CoZr3 in I-42m was studied in DFT (r2SCAN), where its ΔHf equals -0.09 eV per atom.
Be3Ta in R-3m was studied in DFT (r2SCAN), where its mean atomic volume equals 10.4 Å3/atom.